MgZr3O4N2 (P1) / r2SCAN meta-GGA / D_calc 5.23 g cm⁻³ / energy relative to competing phases 105 meV/atom / atomization energy per atom 6.79 eV atom⁻¹
CsFeMoO5 (Pnna) / r2SCAN meta-GGA / D_calc 3.47 g cm⁻³ / energy relative to competing phases 42 meV/atom / atomization energy per atom 5.18 eV atom⁻¹
Sr2Mg3O5 (Cmcm) / r2SCAN meta-GGA / D_calc 4.25 g cm⁻³ / energy relative to competing phases 71 meV/atom / atomization energy per atom 5.20 eV atom⁻¹
Cu2Ga2O5 (P-1) / r2SCAN meta-GGA / D_calc 6.12 g cm⁻³ / energy relative to competing phases 25 meV/atom / atomization energy per atom 4.55 eV atom⁻¹